monoclinic MnVP₂S₆ (C2) by rVV10 -> average Mn-site bond length (6 nearest neighbors) 2.595 angstrom
alpha-MnNaO₂ (C2/m) by DFT-PBEsol -> average Mn-site bond length (6 nearest neighbors) 2.087 angstrom